the gas-phase protolysis BHBr2 + H2 → BH2Br + HBr was studied in ωB97X-D3(BJ), where its B-H distance (new bond in the first product) equals 1.19 Å, its B-H Mayer bond order (new bond in the first product) equals 0.98, its Hirshfeld charge on the B in the first product equals 0.15 e, its H-Br distance (new bond in the second product) equals 1.42 Å and its H-Br Mayer bond order (new bond in the second product) equals 0.99.